## CoNiIn in P3m1
vdW-DF results
net magnetic moment: 0.36 μB per atom